Compound	Space group	Case	Functional	Remark	Result
trigonal CdSSeZn	P3m1, #156	-	LDA	without LO-TO splitting	highest optical phonon frequency at Γ 284 cm-1
C15 TaV2	Fd-3m	+3.6% biaxial strain in the (001) plane, other dimensions held	PBE	without LO-TO splitting	highest optical phonon frequency at Γ 313 cm-1
Ba2PSbO6	Fm-3m	-	MACE-MPA-0 (machine-learned potential)	-	Hill-averaged shear modulus GH 48.45 GPa; Young's modulus (Voigt–Reuss–Hill average) 129.2 GPa; elastic tensor component C11 174.6 GPa; elastic tensor component C12 106.6 GPa; elastic tensor component C44 61.43 GPa
Al2AsP	P21/m	-	PET-MAD-S 1.6 (machine-learned potential)	-	Hill-averaged shear modulus GH 38.70 GPa; Young's modulus (Voigt–Reuss–Hill average) 98.68 GPa; Poisson's ratio from the Hill-averaged bulk and shear moduli 0.275; Vickers hardness (empirical model) 5.844 GPa; longitudinal sound speed in the polycrystalline material 6.494 km s⁻¹; polycrystalline transverse sound velocity 3.619 km s⁻¹
monoclinic O8Si3Sn	C2/m, #12	under biaxial strain of +2% in the (010) plane	HSE06@PBE	-	calculated band gap 5.14 eV
monoclinic P4S5Se	Cm, #8	external pressure of 0.5 GPa	PBE+D3(BJ)	-	minimum optical phonon frequency ω_min at the Γ point (imaginary modes negative) 57.72 cm-1
TaNbC2	R-3m	-	PET-OMat-S (machine-learned potential)	-	mean atomic volume 11.3 Å³/atom
InAlSe3	R-3c	at 4 GPa	PET-OMat-S+D3(BJ) (machine-learned potential)	-	mean atomic volume 21.3 Å³/atom